Computed values

We ran RPBE//rev-vdW-DF2 on the reaction IrCp(CO)2* → Ir(cyclo[CCHCHCHCH])(CO)2* + H* on Ir(111) precovered with 3.7 NH per nm² (1.61 nm² cell) (remark: an adsorbate's ring lies on the surface, and has nearly left its metal; the layer has a lower arrangement that the search missed; the layer rearranges into a higher form than its reference, and a lower one may exist; the search may have missed a lower arrangement of the layer) and found that its Ea from the adsorbed reactant is 0.87 eV.
When CCO(ads) → CO(ads) + C(ads) on Rh(100) is calculated with rev-vdW-DF2 (remark: this method missed its lab check), the Ea from the adsorbed reactant is 0.42 eV.